[ωB97M-V with measured sublimation enthalpies] reaction MoCp(CO)2(NO)(g) + 3/4 chd(g) → Mo(s) + 3/4 C6H6(g) + CpH(g) + 3/2 CO2(g) + 1/2 HCN(g) + 1/4 N2(g), chd: 1,3-cyclohexadiene (remark: this method missed its lab check): ΔH_rxn(298 K) = -2.72 eV